DFT results

Calculations on 1,3-cyclohexadiene on the Ru(0001) surface with 4.9 C₂H₅/nm² preadsorbed (1.02 nm² cell, chd: 1,3-cyclohexadiene) with rev-vdW-DF2 (remark: the layer has a lower arrangement that the search missed; the search may have missed a lower arrangement of the layer) yield a minimum bond length from adsorbed-species carbon to surface ruthenium of 2.16 angstrom, a longest C-C bond length in the adsorbate of 1.52 angstrom and an intramolecular C–H bond length of the adsorbed species of 1.14 angstrom.